Q: What does DFT-LDA give for the (010) surface of LiSeAsS in Cm (13.2 Å film)?
A: The calculated direct gap Eg,dir is 0.644 eV.

Q: What does DFT (PBEsol) give for Hg₅S₂Te₃(100) in #119 (4.4 Å thick film) (remark: doubtful: the cells may differ in a second way, such as a distortion that only some of them made, so their differences needn't come from the stated change)?
A: The calculated direct gap Eg,dir is 0.862 eV.